Simulation summary

Fe2CoPt [Cmcm], (001) surface, 4.1 Å film
functional: PBEsol
surface energy σ: 2.11 J m⁻²

Ru2GaP [P21], (100) surface, 14.1 Å film
functional: r2SCAN
surface energy σ: 2.14 J m⁻²

(110) AlSb surface, 10.9 Å thin film
functional: PBEsol+D3
surface energy σ: 0.77 J m⁻²

(10-10) hexagonal Sc2In surface [P6_3/mmc], 8.6 Å thin film
functional: MACE-MPA-0 (machine-learned potential)
surface energy σ: 1.25 J m⁻²

(010) orthorhombic Ta2O5 surface [Cmmm], 19.5 Å thin film
functional: PBEsol
surface energy σ: 0.76 J m⁻²

FeB [Pnma], (001) surface, 5.9 Å film
functional: PBEsol
surface energy σ: 3.28 J m⁻²

(010) orthorhombic HfZrTiN3 surface [Imm2], 9.0 Å thin film
functional: PBE
surface energy σ: 1.36 J m⁻²

(101) L10 NiPt surface [P4/mmm], 8.7 Å thin film
functional: MEAM (force field)
surface energy σ: 1.66 J m⁻²